DFT results

ZnAl4As4Se (space group R3m) | r²SCAN | thermal pressure slope ∂Pth/∂T along a at room temperature 1.1 MPa/K | thermal pressure coefficient along the b axis at room temperature 1.1 MPa/K | c-axis thermal pressure coefficient at room temperature 1.1 MPa/K
4H-ZnS | r²SCAN | thermal pressure slope ∂Pth/∂T along a at room temperature 1.7 MPa/K | thermal pressure coefficient along the b axis at room temperature 1.7 MPa/K | c-axis thermal pressure coefficient at room temperature 1.7 MPa/K
delafossite AgInO2 | r²SCAN | thermal pressure slope ∂Pth/∂T along a at room temperature 2.3 MPa/K | thermal pressure coefficient along the b axis at room temperature 2.3 MPa/K | c-axis thermal pressure coefficient at room temperature 2.3 MPa/K
Pt2Te3 (space group R-3m, no. 166) | r2SCAN+rVV10 | thermal pressure slope ∂Pth/∂T along a at room temperature 2.1 MPa/K | thermal pressure coefficient along the b axis at room temperature 2.1 MPa/K | c-axis thermal pressure coefficient at room temperature 1.4 MPa/K
BiSiSe3 (space group R-3, no. 148) | r2SCAN+rVV10 | thermal pressure slope ∂Pth/∂T along a at room temperature 1.1 MPa/K | thermal pressure coefficient along the b axis at room temperature 1.1 MPa/K | c-axis thermal pressure coefficient at room temperature 0.72 MPa/K
ZrGe2 (space group Cmcm, no. 63) | r²SCAN | thermal pressure slope ∂Pth/∂T along a at room temperature 3.8 MPa/K | thermal pressure coefficient along the b axis at room temperature 2.8 MPa/K | c-axis thermal pressure coefficient at room temperature 4.0 MPa/K
SrV2O6 (space group Pnma) | r²SCAN | thermal pressure slope ∂Pth/∂T along a at room temperature 2.6 MPa/K | thermal pressure coefficient along the b axis at room temperature 3.3 MPa/K | c-axis thermal pressure coefficient at room temperature 2.3 MPa/K
CoSO4 (space group Pnma, no. 62) | r2SCAN+U | thermal pressure slope ∂Pth/∂T along a at room temperature 2.6 MPa/K | thermal pressure coefficient along the b axis at room temperature 3.6 MPa/K | c-axis thermal pressure coefficient at room temperature 2.3 MPa/K
Zr3O (space group R32) | r²SCAN | thermal pressure slope ∂Pth/∂T along a at room temperature 2.8 MPa/K | thermal pressure coefficient along the b axis at room temperature 2.8 MPa/K | c-axis thermal pressure coefficient at room temperature 3.2 MPa/K
rhombohedral perovskite LaGaO3 | r²SCAN | thermal pressure slope ∂Pth/∂T along a at room temperature 4.4 MPa/K | thermal pressure coefficient along the b axis at room temperature 4.4 MPa/K | c-axis thermal pressure coefficient at room temperature 6.4 MPa/K
olivine-type CaMgGeO4 | r²SCAN | thermal pressure slope ∂Pth/∂T along a at room temperature 2.7 MPa/K | thermal pressure coefficient along the b axis at room temperature 3.0 MPa/K | c-axis thermal pressure coefficient at room temperature 2.9 MPa/K
ordered In0.5Al0.5P (space group I-42d, no. 122) | r²SCAN | thermal pressure slope ∂Pth/∂T along a at room temperature 1.0 MPa/K | thermal pressure coefficient along the b axis at room temperature 1.0 MPa/K | c-axis thermal pressure coefficient at room temperature 0.96 MPa/K